Computed values

rev-vdW-DF2 gives the (1 1 0) MgPd5Al4 surface (space group P4/mmm, tetragonal) (8.6-Å-thick slab) (remark: doubtful: it includes the strain energy of another functional's geometry) a γ_surf of 1.4 J m-2.
BEEF-vdW predicts that the (10-10) La3IrPd2Sn3 surface (space group P-62m, hexagonal) (13.1-Å-thick slab) (remark: doubtful: it includes the strain energy of another functional's geometry) has a γ_surf of 1.0 J m-2.
HISS gives the (0001) PtNi2Sn4 surface (space group R-3m, rhombohedral) (8.9-Å-thick slab) (remark: doubtful: it includes the strain energy of another functional's geometry) a γ_surf of 1.1 J m-2.
HSE06 hybrid DFT gives the (100) surface of KSnBr3 (space group Cmcm) (6.4 Å film) (remark: doubtful: it includes the strain energy of another functional's geometry) a γ_surf of 0.2 J m-2.
r2SCAN meta-GGA predicts that the (010) surface of Pb2SeTe (space group C2/m) (4.4 Å film) has a γ_surf of 0.2 J m-2.
r2SCAN meta-GGA gives the (11-20) surface of Cu2SnP2 (space group P-3m1) (7.6 Å film) a γ_surf of 0.7 J m-2.
r2SCAN+rVV10 predicts that the (1 1 0) V2NiCu surface (space group P4/mmm, tetragonal) (8.8-Å-thick slab) has a γ_surf of 2.9 J m-2.
r2SCAN meta-GGA predicts that the (0 1 0) Ba2PdPH surface (space group P2_1/m, monoclinic) (4.4-Å-thick slab) has a γ_surf of 0.5 J m-2.